First-principles data

At the rev-vdW-DF2 level, a 4-atom Re cluster on α-cristobalite SiO2(101) with 2.4 OSiMe3 and 2.4 OH per nm² (lowest form found, unreacted with the surface) (remark: the same calculation in r2SCAN+rVV10 missed its lab check; an atom lies within the surface; may include a change of the surface itself; rests on an intact structure that is metastable against reacting with the surface) shows a per-atom dissociation energy of the supported cluster into isolated adatoms of 3.59 eV.